Simulation summary

Q: What does r2SCAN ΔSCF on HSE06 geometries give for an O atom (bonded to 3 Al at 1.74 to 1.93 Å; 3.1 Å from the defect's centre; 1.2 Å into the amorphous Al2O3 from the interface at the N face (000-1) of Al0.25Ga0.75N) at an O vacancy with added 2 F (charge 0; 1.2 Å into the amorphous Al2O3 from the interface at the N face (000-1) of Al0.25Ga0.75N) in a stack of Al2O3 on (0001)-oriented Al0.25Ga0.75N (remark: atoms' shifts narrowly missed their lab check; one small model of the interface; the glass has partly ordered)?
A: The core-level O 1s binding-energy shift (relative to the mean line inside the amorphous Al2O3 without the defect) is 0.17 eV.

Task: estimate the r2SCAN ΔSCF on r2SCAN+rVV10 geometries result for an O atom (bonded to C and Hf, and to Si of the surface) of intact adsorbed Hf(OMe)4 on a-SiO2 (4.1 Si-CH3/nm²) (coverage 0.69 × 10¹⁴ cm⁻²) (remark: not checked against measurements; one small patch, and a learned potential made the glass).
Answer: core-level O 1s binding-energy shift (relative to O bonded to C and Hf in gaseous Hf(OMe)4) 0.91 eV, initial-state part of the O 1s shift (relative to O bonded to C and Hf in gaseous Hf(OMe)4) 1.67 eV and final-state (screening) part of the O 1s shift (relative to O bonded to C and Hf in gaseous Hf(OMe)4) -0.76 eV